When half-Heusler HoNiSb is calculated with r2SCAN (remark: signs depend on the cell's orientation), the SHG tensor component d$_{14}$ is -203 pm/V.
We ran r2SCAN on Ag3NbS4 (space group P-43m) (remark: signs depend on the cell's orientation) and found that its SHG tensor component d$_{14}$ is -3.26 pm/V.
When tetragonal AgZn$_2$GaS$_4$ (space group I$\bar{4}$2m, tetragonal) is calculated with r2SCAN (remark: signs depend on the cell's orientation), the SHG tensor component d$_{14}$ is -12.5 pm/V.
We ran r2SCAN on chalcopyrite CuBS$_2$ (remark: signs depend on the cell's orientation) and found that its SHG tensor component d$_{14}$ is 7.37 pm/V.
We ran r2SCAN on rhombohedral SrS$_2$O$_6$ (space group R3, rhombohedral) (remark: signs depend on the cell's orientation) and found that its SHG tensor component d$_{22}$ is 0.90 pm/V, its SHG tensor component d$_{33}$ is 0.29 pm/V, its SHG tensor component d$_{11}$ is 0.04 pm/V and its SHG tensor component d$_{31}$ is -0.01 pm/V.
We ran r2SCAN on orthorhombic LaY$_3$V$_4$O$_{16}$ (space group C222, orthorhombic) (remark: signs depend on the cell's orientation) and found that its SHG tensor component d$_{14}$ is 0.28 pm/V.
When monoclinic Ge$_2$TeS$_2$ (space group Cc, monoclinic) is calculated with r2SCAN (remark: signs depend on the cell's orientation), the SHG tensor component d$_{12}$ is -117 pm/V, the SHG tensor component d$_{11}$ is -22.8 pm/V, the SHG tensor component d$_{13}$ is 19.3 pm/V, the SHG tensor component d$_{31}$ is 16.3 pm/V, the SHG tensor component d$_{32}$ is 10.8 pm/V and the SHG tensor component d$_{33}$ is 1.14 pm/V.
When SrCaTi2O6 (space group Pmc21) is calculated with r2SCAN (remark: signs depend on the cell's orientation), the SHG tensor component d$_{33}$ is -14.9 pm/V, the SHG tensor component d$_{31}$ is -6.06 pm/V and the SHG tensor component d$_{32}$ is -5.78 pm/V.
We ran r2SCAN on triclinic Bi$_{14}$WO$_{24}$ (space group P1, triclinic) (remark: signs depend on the cell's orientation) and found that its SHG tensor component d$_{22}$ is -0.39 pm/V, its SHG tensor component d$_{11}$ is 0.30 pm/V, its SHG tensor component d$_{14}$ is -0.08 pm/V and its SHG tensor component d$_{23}$ is -0.03 pm/V.
When half-Heusler TaFeSb is calculated with r2SCAN (remark: signs depend on the cell's orientation), the SHG tensor component d$_{14}$ is 79.5 pm/V.
When Sr2MgBiSb (space group Cmc21) is calculated with r2SCAN (remark: signs depend on the cell's orientation), the SHG tensor component d$_{33}$ is -25.7 pm/V, the SHG tensor component d$_{32}$ is -22.5 pm/V and the SHG tensor component d$_{31}$ is 7.94 pm/V.
When CaBi2TiO6 (space group R3) is calculated with r2SCAN (remark: signs depend on the cell's orientation), the SHG tensor component d$_{33}$ is 10.3 pm/V, the SHG tensor component d$_{31}$ is 6.09 pm/V, the SHG tensor component d$_{22}$ is -4.14 pm/V and the SHG tensor component d$_{11}$ is 3.29 pm/V.
We ran r2SCAN on trigonal BaNbVO$_6$ (space group P3, trigonal) (remark: signs depend on the cell's orientation) and found that its SHG tensor component d$_{11}$ is 4.71 pm/V, its SHG tensor component d$_{22}$ is -3.57 pm/V, its SHG tensor component d$_{33}$ is 2.77 pm/V and its SHG tensor component d$_{31}$ is -2.60 pm/V.
We ran r2SCAN on CuAu-ordered GaAlN2 (space group P-4m2) (remark: signs depend on the cell's orientation) and found that its SHG tensor component d$_{31}$ is -2.19 pm/V.
We ran r2SCAN on Na4Al3Si3O12Cl (space group P-43n) (remark: signs depend on the cell's orientation) and found that its SHG tensor component d$_{14}$ is 0.30 pm/V.
When tetragonal Ca$_4$BiAsO (space group I4mm, tetragonal) is calculated with r2SCAN (remark: signs depend on the cell's orientation), the SHG tensor component d$_{33}$ is 7.33 pm/V and the SHG tensor component d$_{31}$ is -3.93 pm/V.
We ran r2SCAN on orthorhombic ZnBeSe$_2$ (space group Pna2$_1$, orthorhombic) (remark: signs depend on the cell's orientation) and found that its SHG tensor component d$_{33}$ is -14.2 pm/V, its SHG tensor component d$_{32}$ is 5.72 pm/V and its SHG tensor component d$_{31}$ is 4.68 pm/V.
We ran r2SCAN on triclinic KCa$_2$(HPO$_4$)(H$_2$PO$_4$)$_3$·2H$_2$O (space group P1, triclinic) (remark: signs depend on the cell's orientation) and found that its SHG tensor component d$_{32}$ is 0.04 pm/V, its SHG tensor component d$_{16}$ is -0.03 pm/V, its SHG tensor component d$_{11}$ is -0.02 pm/V and its SHG tensor component d$_{22}$ is -0.01 pm/V.
When orthorhombic Sr$_2$SnS$_4$ (space group Ama2, orthorhombic) is calculated with r2SCAN (remark: signs depend on the cell's orientation), the SHG tensor component d$_{32}$ is -12.6 pm/V, the SHG tensor component d$_{31}$ is 10.2 pm/V and the SHG tensor component d$_{33}$ is -5.86 pm/V.
We ran r2SCAN on TlCu2TaS4 (space group Ama2) (remark: signs depend on the cell's orientation) and found that its SHG tensor component d$_{31}$ is 22.7 pm/V, its SHG tensor component d$_{32}$ is -16.1 pm/V and its SHG tensor component d$_{33}$ is -4.46 pm/V.
When rhombohedral Nb$_3$Sb(PO$_4$)$_6$ (space group R3, rhombohedral) is calculated with r2SCAN (remark: signs depend on the cell's orientation), the SHG tensor component d$_{22}$ is -4.84 pm/V, the SHG tensor component d$_{33}$ is 4.02 pm/V, the SHG tensor component d$_{31}$ is -2.11 pm/V and the SHG tensor component d$_{11}$ is 0.76 pm/V.
We ran r2SCAN on Bi2OS2 (space group Cmc21) (remark: signs depend on the cell's orientation) and found that its SHG tensor component d$_{33}$ is 57.0 pm/V, its SHG tensor component d$_{32}$ is -18.9 pm/V and its SHG tensor component d$_{31}$ is -10.9 pm/V.
We ran r2SCAN on tetragonal Cu$_2$AuPS$_4$ (space group I$\bar{4}$2m, tetragonal) (remark: signs depend on the cell's orientation) and found that its SHG tensor component d$_{14}$ is -33.5 pm/V.
We ran r2SCAN on rhombohedral MgZr(SO$_4$)$_3$ (space group R3c, rhombohedral) (remark: signs depend on the cell's orientation) and found that its SHG tensor component d$_{33}$ is -1.32 pm/V, its SHG tensor component d$_{22}$ is 0.90 pm/V and its SHG tensor component d$_{31}$ is 0.76 pm/V.
When monoclinic SiO$_2$ (space group Cc, monoclinic) is calculated with r2SCAN (remark: signs depend on the cell's orientation), the SHG tensor component d$_{11}$ is 0.42 pm/V, the SHG tensor component d$_{12}$ is -0.25 pm/V, the SHG tensor component d$_{13}$ is -0.21 pm/V, the SHG tensor component d$_{32}$ is -0.12 pm/V, the SHG tensor component d$_{31}$ is 0.12 pm/V and the SHG tensor component d$_{33}$ is 0.01 pm/V.
We ran r2SCAN on rhombohedral Ga$_7$S$_{10}$ (space group R32, rhombohedral) (remark: signs depend on the cell's orientation) and found that its SHG tensor component d$_{11}$ is -3.39 pm/V.
When monoclinic Ag$_2$CdSiSe$_2$S$_2$ (space group C2, monoclinic) is calculated with r2SCAN (remark: signs depend on the cell's orientation), the SHG tensor component d$_{23}$ is -11.6 pm/V, the SHG tensor component d$_{14}$ is -9.68 pm/V, the SHG tensor component d$_{22}$ is -4.63 pm/V and the SHG tensor component d$_{16}$ is 1.09 pm/V.
When monoclinic SrSn$_3$S$_4$ (space group Pm, monoclinic) is calculated with r2SCAN (remark: signs depend on the cell's orientation), the SHG tensor component d$_{12}$ is 29.6 pm/V, the SHG tensor component d$_{11}$ is 20.9 pm/V, the SHG tensor component d$_{13}$ is 19.6 pm/V, the SHG tensor component d$_{32}$ is 14.4 pm/V, the SHG tensor component d$_{33}$ is -11.1 pm/V and the SHG tensor component d$_{31}$ is -2.02 pm/V.
We ran r2SCAN on hexagonal CsAlF$_4$ (space group P$\bar{6}$2m, hexagonal) (remark: signs depend on the cell's orientation) and found that its SHG tensor component d$_{11}$ is 0.24 pm/V.
When chalcopyrite Ga$_2$AsP is calculated with r2SCAN (remark: signs depend on the cell's orientation), the SHG tensor component d$_{14}$ is -63.1 pm/V.
We ran r2SCAN on half-Heusler TiIrSb (remark: signs depend on the cell's orientation) and found that its SHG tensor component d$_{14}$ is -16.8 pm/V.
We ran r2SCAN on monoclinic LaTiNbO$_6$ (space group C2, monoclinic) (remark: signs depend on the cell's orientation) and found that its SHG tensor component d$_{23}$ is 1.09 pm/V, its SHG tensor component d$_{14}$ is -0.54 pm/V, its SHG tensor component d$_{16}$ is 0.52 pm/V and its SHG tensor component d$_{22}$ is 0.21 pm/V.